{"compound": "YAg3OBr4", "space_group": "P4/nmm, #129", "method": "r²SCAN with the gap of HSE06, with independent particles", "imaginary refractive index k of the film at 193 nm": 1.14, "index of refraction of the film at 193 nm": 2.11}
{"compound": "t-Na3PS4", "method": "r²SCAN+rVV10 with the gap of HSE06, with independent particles", "imaginary refractive index k of the film at 193 nm": 1.07, "index of refraction of the film at 193 nm": 2.55}
{"compound": "CoRuP", "space_group": "P4/nmm, #129", "method": "r²SCAN, with independent particles", "imaginary refractive index k of the film at 193 nm": 1.69, "index of refraction of the film at 193 nm": 1.52}
{"compound": "InN", "space_group": "Pbam, #55", "method": "r²SCAN with the gap of HSE06, with independent particles", "imaginary refractive index k of the film at 193 nm": 1.21, "index of refraction of the film at 193 nm": 2.04}
{"compound": "SbOCl", "space_group": "P21/c, #14", "method": "r²SCAN+rVV10 with the gap of HSE06, with independent particles", "imaginary refractive index k of the film at 193 nm": 1.34, "index of refraction of the film at 193 nm": 2.33}
{"compound": "WReSi2", "space_group": "P-6m2, #187", "method": "r²SCAN, with independent particles", "imaginary refractive index k of the film at 193 nm": 2.73, "index of refraction of the film at 193 nm": 2.82, "thickness for OD 3 at 193 nm [nm]": 37}
{"compound": "alpha-LiFe5O8", "method": "r²SCAN with the gap of HSE06, with independent particles", "imaginary refractive index k of the film at 193 nm": 1.49, "index of refraction of the film at 193 nm": 1.88}
{"compound": "YMgAu4", "space_group": "F-43m, #216", "method": "r²SCAN, with independent particles", "imaginary refractive index k of the film at 193 nm": 1.64, "index of refraction of the film at 193 nm": 1.55}